First-principles data

With optB88-vdW on rev-vdW-DF2 geometries, we obtain for an ordered monolayer of the phosphonic acid C11H25O4P (R-PO(OH)2 → RPO3H* + ½ H2, R = 11-hydroxyundecyl) on bare (110)-oriented tantalum surface (Γ = 4.35 molecules nm⁻², 1/cell) (remark: not checked against measurements) a grafting energy per molecule from the vapour onto the ungrafted surface (favourable when negative) of -4.52 eV.
With BEEF-vdW on rev-vdW-DF2 geometries, we obtain for an ordered monolayer of the phosphonic acid C18H39O3P (R-PO(OH)2 → RPO3H* + H*, R = octadecyl, H* on a surface anion) on unpassivated (010) face of β-Ga2O3 (Γ = 2.91 molecules nm⁻², 2/cell) (remark: not checked against measurements; the uncoated surface has a lower, rebuilt form; protons moved, so the layer isn't quite the equation's product; includes a rearrangement of the surface) a grafting energy per molecule from the vapour onto the ungrafted surface (favourable when negative) of -4.34 eV.